TlAgTa2O6 (Imm2); DFT (r2SCAN); density: 8.71 g/cm³; cohesive energy: 6.12 eV/atom
Ir2B (P6_3/mmc); DFT (r2SCAN); density: 18.48 g/cm³; energy above competing phases: 47 meV/atom; cohesive energy: 6.97 eV/atom; states at Fermi level: 0.60 per eV per atom
Ag3PSe4 (Pmn2_1); DFT (r2SCAN); density: 5.71 g/cm³; cohesive energy: 2.92 eV/atom
Tl4BSe3Br (R3m); DFT (PBEsol); density: 7.24 g/cm³
SnO2 (I4/m); DFT (r2SCAN); density: 5.53 g/cm³; energy above competing phases: 107 meV/atom; cohesive energy: 4.74 eV/atom [experiment: SnO2 (cassiterite, P42/mnm): density = 7 g/cm³ (synthetic); SnO2 (tetragonal, P42/mnm): cohesive energy = 4.7372 eV per atom (0 K)]
CaGeN2 (I-42d); DFT (PBEsol); density: 4.49 g/cm³
Rb2PbF4 (Pnma); DFT (r2SCAN); density: 5.12 g/cm³; energy above competing phases: 54 meV/atom; cohesive energy: 3.82 eV/atom
BeSc2S4 (Fd-3m); DFT (r2SCAN); density: 2.84 g/cm³; energy above competing phases: 76 meV/atom; cohesive energy: 5.22 eV/atom